Task: estimate the rSCAN result for In (I4/mmm).
Answer: electronic DOS in a window of about ±0.2 eV centered on the Fermi energy 0.442 states/eV per atom and mean magnitude of the group velocity on the Fermi surface 15.22 10⁵ m/s

Task: estimate the PBEsol result for PdCoSi2 (P21) (uniaxially strained by -1.5% along [010]).
Answer: electronic DOS in a window of about ±0.2 eV centered on the Fermi energy 0.414 states/eV per atom, E_strain 1.459 meV per atom and uniaxial stress (+ tensile, − compressive) -2.549 GPa

Q: What does PBEsol give for Pt2Ni (Fm-3m)?
A: The electronic DOS in a window of about ±0.2 eV centered on the Fermi energy is 1.364 states/eV per atom, the mean magnitude of the group velocity on the Fermi surface is 2.225 10⁵ m/s, the spin polarization near the Fermi level is -31.81 % and the largest atomic spin magnetic moment is 0.817 μ_B.

Q: What does PBEsol give for NiTi2HfSi4 (Pm) ((100) plane strained biaxially by -0.75%)?
A: The electronic DOS in a window of about ±0.2 eV centered on the Fermi energy is 0.577 states/eV per atom, the E_strain is 1.356 meV per atom and the ⟨σ∥⟩ (tension positive) is -1.790 GPa.

Task: estimate the r²SCAN result for ReWS4 (P-6m2) (using the WReSe4 cell parameters).
Answer: electronic DOS in a window of about ±0.2 eV centered on the Fermi energy 0.392 states/eV per atom

Q: What does r²SCAN give for Ir2Co (P-3m1) ((0001) plane strained biaxially by +1%)?
A: The electronic DOS in a window of about ±0.2 eV centered on the Fermi energy is 0.968 states/eV per atom, the mean magnitude of the group velocity on the Fermi surface is 4.777 10⁵ m/s, the spin polarization near the Fermi level is -21.68 % and the largest atomic spin magnetic moment is 1.835 μ_B.

Task: estimate the PBEsol result for Ni3CdO4 (Pm-3m) (remark: doubtful).
Answer: electronic DOS in a window of about ±0.2 eV centered on the Fermi energy 0.845 states/eV per atom, spin polarization near the Fermi level -13.99 % and largest atomic spin magnetic moment 0.445 μ_B

Q: What does LDA give for PtCu3 (Imm2)?
A: The electronic DOS in a window of about ±0.2 eV centered on the Fermi energy is 0.404 states/eV per atom and the mean magnitude of the group velocity on the Fermi surface is 6.218 10⁵ m/s.

Q: What does BLYP give for Al2Ta5C3 (R-3m) (+2% equibiaxial strain in (0001), other strain components zero)?
A: The electronic DOS in a window of about ±0.2 eV centered on the Fermi energy is 0.278 states/eV per atom.

Task: estimate the PBE result for SnMnCu2Te4 (I-42m) (under 4 GPa pressure).
Answer: electronic DOS in a window of about ±0.2 eV centered on the Fermi energy 0.293 states/eV per atom, spin polarization near the Fermi level 2.53 % and largest atomic spin magnetic moment 3.742 μ_B

Task: estimate the revTPSS result for NiTi2Si (I-4m2).
Answer: electronic DOS in a window of about ±0.2 eV centered on the Fermi energy 0.954 states/eV per atom and mean magnitude of the group velocity on the Fermi surface 2.162 10⁵ m/s

Task: estimate the PBEsol result for Nb2TiHfN4 (P2/m) ((001) plane strained biaxially by +1.5%).
Answer: electronic DOS in a window of about ±0.2 eV centered on the Fermi energy 0.402 states/eV per atom, E_strain 6.821 meV per atom and ⟨σ∥⟩ (tension positive) 7.027 GPa

Task: estimate the PBE result for AlNb (R-3m).
Answer: electronic DOS in a window of about ±0.2 eV centered on the Fermi energy 0.719 states/eV per atom and mean magnitude of the group velocity on the Fermi surface 4.712 10⁵ m/s

Q: What does PBE give for an isolated sheet of WNbS4 (in-plane uniaxial ε = -2%, ⊥ shortest lattice translation)?
A: The electronic DOS in a window of about ±0.2 eV centered on the Fermi energy is 0.464 states/eV per atom.

Q: What does vdW-DF-cx give for Ag2AuPtLu4 (R-3m)?
A: The electronic DOS in a window of about ±0.2 eV centered on the Fermi energy is 0.533 states/eV per atom.

Q: What does SCAN give for Ta2Sb (P63/mmc)?
A: The electronic DOS in a window of about ±0.2 eV centered on the Fermi energy is 0.668 states/eV per atom.

Task: estimate the LDA result for MnCuSe2 (R-3m).
Answer: electronic DOS in a window of about ±0.2 eV centered on the Fermi energy 0.304 states/eV per atom, mean magnitude of the group velocity on the Fermi surface 6.112 10⁵ m/s, spin polarization near the Fermi level 71.35 % and largest atomic spin magnetic moment 3.812 μ_B

Q: What does SCAN give for NbZrC (P2/m)?
A: The electronic DOS in a window of about ±0.2 eV centered on the Fermi energy is 0.616 states/eV per atom.

Task: estimate the PBEsol result for MoWHf2N4 (C2/m) (uniaxially strained by -1.2% along [010]).
Answer: electronic DOS in a window of about ±0.2 eV centered on the Fermi energy 0.235 states/eV per atom, E_strain 2.033 meV per atom and uniaxial stress (+ tensile, − compressive) -5.078 GPa

Q: What does GFN1-xTB (tight binding) give for WNbS3Se (P3m1) ((0001) plane strained biaxially by +1%)?
A: The electronic DOS in a window of about ±0.2 eV centered on the Fermi energy is 0.760 states/eV per atom, the E_strain is 1.963 meV per atom and the ⟨σ∥⟩ (tension positive) is 1.672 GPa.

Q: What does PBEsol give for WTaN2 (P-6m2) ((10-10) plane strained biaxially by -1.5%)?
A: The electronic DOS in a window of about ±0.2 eV centered on the Fermi energy is 0.401 states/eV per atom, the mean magnitude of the group velocity on the Fermi surface is 5.713 10⁵ m/s, the E_strain is 12.28 meV per atom and the ⟨σ∥⟩ (tension positive) is -12.66 GPa.

Q: What does RPBE give for Zr6NiTe2 (P-62m)?
A: The electronic DOS in a window of about ±0.2 eV centered on the Fermi energy is 0.634 states/eV per atom.

Task: estimate the PBEsol result for ZnCdCaSb2 (P3m1) (remark: doubtful).
Answer: electronic DOS in a window of about ±0.2 eV centered on the Fermi energy 0.031 states/eV per atom

Task: estimate the WC result for GdCo5 (P6/mmm) (-1.5% uniaxial strain along [0001]).
Answer: electronic DOS in a window of about ±0.2 eV centered on the Fermi energy 1.692 states/eV per atom, spin polarization near the Fermi level -77.08 % and largest atomic spin magnetic moment 6.773 μ_B

Q: What does RPBE give for ordered W0.5Mo0.5Si2 (C2/m) (uniaxially strained by -1% along [100]) (remark: doubtful: the average over energy may be far from the value at the Fermi level itself, and can even change the other way)?
A: The electronic DOS in a window of about ±0.2 eV centered on the Fermi energy is 0.080 states/eV per atom.

Task: estimate the PBEsol+U result for V2CO (P-6m2).
Answer: electronic DOS in a window of about ±0.2 eV centered on the Fermi energy 0.353 states/eV per atom and mean magnitude of the group velocity on the Fermi surface 2.616 10⁵ m/s

Q: What does PBE give for SnZnNiRu (P4mm)?
A: The electronic DOS in a window of about ±0.2 eV centered on the Fermi energy is 0.406 states/eV per atom and the mean magnitude of the group velocity on the Fermi surface is 4.987 10⁵ m/s.

Q: What does optB88-vdW give for Co3Fe (Pm-3m)?
A: The electronic DOS in a window of about ±0.2 eV centered on the Fermi energy is 1.076 states/eV per atom, the spin polarization near the Fermi level is -64.42 % and the largest atomic spin magnetic moment is 2.608 μ_B.

Task: estimate the PBEsol result for IrCoTi (Imma).
Answer: electronic DOS in a window of about ±0.2 eV centered on the Fermi energy 1.330 states/eV per atom

Q: What does LDA (VWN) give for Ge2Al2Te5 (P-3m1) (under 2 GPa pressure) (remark: doubtful)?
A: The electronic DOS in a window of about ±0.2 eV centered on the Fermi energy is 0.142 states/eV per atom.

Task: estimate the PBE result for Cr3Si-type PtV3.
Answer: electronic DOS in a window of about ±0.2 eV centered on the Fermi energy 1.363 states/eV per atom

Task: estimate the PBE result for PbGe (F-43m).
Answer: electronic DOS in a window of about ±0.2 eV centered on the Fermi energy 0.144 states/eV per atom